Computed values

When the recoil ejection of O from the surface of initially bare cubic TaN(100), then modified (added O: 2.6 per nm²) (kick along the outward normal to the O atom, which has 1 O-Ta bond to the surface and is outermost, 0.77 nm² cell at 0 K, one trajectory after a recoil of 9.244 eV) is calculated with r2SCAN molecular dynamics, the m(O) within the atomic spheres at t = 5.46 fs is 0.00 Bohr magnetons, the m(O) within the atomic spheres at t = 12.84 fs is 0.96 Bohr magnetons, the m(O) within the atomic spheres at t = 23.18 fs is 1.20 Bohr magnetons, the m(O) within the atomic spheres at t = 34.46 fs is 1.31 Bohr magnetons and the m(O) within the atomic spheres at t = 50.81 fs is 1.37 Bohr magnetons.